First-principles data

V$_{4}$NiGa [#65] by HISS+SOC → density of electronic states g(E) within roughly 0.2 eV on either side of the Fermi level 0.501 states/eV per atom
Mg$_{2}$Ni$_{3}$In (11$\bar{2}$0) surface [#194], 7.6 Å film by HSE06 → workfunction 3.74 eV
GaSF [Pnnm], Sb substituting for S, 1 in 8 by LDA+SOC → total magnetization of the cell 0.994 μB, maximum spin magnetic moment on a single atom 0.290 μB, maximum absolute m$_{orb}$ over all atomic sites 0.020 μB
Fe$_{3}$Al$_{2}$Ge (10$\bar{1}$0) surface [#194], 4.2 Å film by r2SCAN → workfunction 4.37 eV
indium antimonide (InSb) [#156], point defect Te$_\text{In}$, 1 in 18 by HISS → maximum spin magnetic moment on a single atom 0.244 μB
Nb$_{4}$AgSnC$_{2}$ [#187] by HSE12s → density of electronic states g(E) within roughly 0.4 eV on either side of the Fermi level 0.448 states/eV per atom
RhNiAl2 [P4/mmm] by HSE03 (remark: doubtful: the average over energy may be far from the value at the Fermi level itself, and can even change the other way) → density of electronic states g(E) within roughly 0.4 eV on either side of the Fermi level 0.397 states/eV per atom
Ag4TeSeS4 [Cm, no. 8] by r2SCAN → formation enthalpy -0.05 eV per atom
Au$_{3}$Ag$_{3}$Ga (0001) surface [#176], 11.8 Å film by HSE06 (remark: doubtful: it includes the strain energy of another functional's geometry) → surface formation energy 0.76 J m-2
titanium arsenide (TiAs) [#198], (001) facet, 5.0 Å film by r2SCAN (remark: doubtful) → workfunction 4.50 eV
Y$_{2}$MnAsO$_{8}$ (100) surface [#119], 3.5 Å film by r2SCAN → maximum spin magnetic moment on a single atom 1.542 μB
Ag$_{2}$SnSTe$_{2}$ [#36] by r2SCAN+D3(BJ) (remark: doubtful: the gap is so narrow that the bands may be inverted) → average electron effective mass 0.07 mₑ
Ba$_{2}$Mg$_{2}$AsPH$_{2}$ [#157] by r2SCAN → average electron effective mass 0.41 mₑ
Rh$_{2}$CuGe [#225], point defect Ru$_\text{Rh}$, 1 in 16 by HISS (remark: doubtful) → density of electronic states g(E) within roughly 0.4 eV on either side of the Fermi level 0.264 states/eV per atom
Sr$_{2}$HgO$_{2}$Br$_{2}$ [#12], point defect In$_\text{Hg}$, 1 in 4 by r2SCAN (remark: doubtful: two programs disagree under PBEsol) → substitution energy 0.17 eV
MgCdZn$_{4}$O$_{6}$ [#143], point defect Ga$_\text{Zn}$ (site 1 of 2), 1 in 12 by optB88-vdW (remark: doubtful: it includes the strain energy of another functional's geometry) → substitution energy -0.43 eV